First-principles data

We ran DD-PBE0 on HSE06 geometries on the complex formed by Sc substituting for Hf and Sc substituting for Hf in monoclinic HfO₂ (charge -1, spin 1/2, about C1 symmetry, nucleus: Sc with 7 O at 2.06 to 2.26 Å, part of the defect, 2.14 Å from the atom with the most spin) (remark: not checked against measurements; this charge is never the stable one) and found that its nuclear quadrupole coupling constant of ⁴⁵Sc is -3.77 MHz.

We ran DD-PBE0 on HSE06 geometries on the complex formed by Sc substituting for Si and Al substituting for Si in 4H-SiC [#186] (4H polytype, charge -1, spin 1/2, on the hexagonal site of Si and the quasi-cubic site of Si, about Cs symmetry, nucleus: Sc with 4 C at 2.09 to 2.17 Å, part of the defect, 2.14 Å from the atom with the most spin) (remark: not checked against measurements; the sign means little, as η is near 1) and found that its nuclear quadrupole coupling constant of ⁴⁵Sc is 13.2 MHz.